DFT results

formula	symmetry	method	result
BaCu2Si	Pmmn	PBEsol	minimum optical phonon frequency ω_min at the Γ point (imaginary modes negative) 51.48 cm⁻¹; λ 0.326; mean free path of electrons at 300 K 7.681 nm
Ti2IrAl5	C222	HSE06	N(E) within ~0.2 eV of E_F 0.369 states/eV per atom